Computed values

When the reaction Si-H* + Mo(NtBu)2(NMe2)2 → Si-Mo(NtBu)2(NMe2)* + HNMe2 (ligand exchange on a hydrogen-ended surface) on H-terminated Si(100)-(2×1) with one H per dimer atom (cell cross-section 1.18 nm² parallel to the surface) is calculated with HSE06-D3(BJ)//r2SCAN+rVV10 (remark: not checked against measurements), the adsorption energy before reaction (negative if bound) is -0.92 eV and the reaction energy from separated reactants to separated products is -0.85 eV.

We ran r2SCAN+rVV10 on the etch step (*Si)2(*SiH)GeH + HCl(g) → (*Si)(*SiH)GeHCl + *SiH (HCl breaking the Ge-Si back bond) on Si0.5Ge0.5(100) (2×1) reconstruction with one H on each atom of the dimers (initial first coordination shell of one Ge: H at 1.54 Å and Si at 2.40, 2.41, 2.44 Å, in-plane cell area 1.22 nm²) (remark: not checked against measurements; one random arrangement of the alloy) and found that its adsorption energy before reaction (negative if bound) is -0.19 eV and its reaction energy from the separated reactants to the product, at the best site found is 0.04 eV.